DFT results

## Ag2PdF5 (space group Immm)
r2SCAN results
magnetic moment per atom: 0.00 Bohr magnetons per atom

## V12CrAl3 (space group Pmmm)
r2SCAN results
magnetic moment per atom: 0.26 Bohr magnetons per atom

## Mg30FeVO32 (space group P4/mmm)
r2SCAN+U results
magnetic moment per atom: 0.11 Bohr magnetons per atom

## NbFeRu2 (space group P4/mmm)
r2SCAN results
magnetic moment per atom: 0.00 Bohr magnetons per atom

## YMnInBr6 (space group P-31c)
r2SCAN+U+rVV10 results
magnetic moment per atom: 0.00 Bohr magnetons per atom

## Sr3CrN3 (space group Cmcm)
r2SCAN results
magnetic moment per atom: 0.00 Bohr magnetons per atom

## Sr3LaMn4O12 (space group Pmm2)
r2SCAN+U results
magnetic moment per atom: 0.00 Bohr magnetons per atom

## Ni3Pd5 (space group Cmmm)
r2SCAN results
magnetic moment per atom: 0.55 Bohr magnetons per atom